Calculated properties

Calculations on a neutral Pt vacancy (next to 6 Al and 3 U) in UPtAl (space group P-62m) (27-atom cell) with HSE06 yield a density of states within about 0.4 eV of the Fermi level of 0.470 states/eV per atom, a spin polarisation near the Fermi level of 9.11 %, a net spin moment of the cell of 21.3 μB and a largest spin moment on one atom of 2.078 μB.
With MACE-MPA-0 (machine-learned potential), we obtain for BaSr2Fe2SnO9 (space group P-3m1) (remark: doubtful: the cell and its end members may not have kept one structure) an energy of mixing from Sr3Fe2SnO9 and Ba3Fe2SnO9 in the P-3m1 structure of 5.112 meV/atom.
Calculations on the (001) surface plane of In5Sn2 (space group C2/m) (14.7 Å slab) with HSE06 yield a calculated band gap of 0.00 eV.
With r²SCAN, we obtain for the (010) surface plane of Sr2FeTaO6 (space group P21/c) (8.4 Å slab) (remark: not the ground state) a largest spin moment on one atom of 4.059 μB.